Calculated properties

At the GGA-PBEsol level, Bi at the Sn position in MgSc₆SnN₈ in P4̄2m, tetragonal (1-in-4 replacement) shows a net spin magnetisation per cell of 0.995 Bohr magnetons and a max. atomic spin moment m_s of 0.144 Bohr magnetons.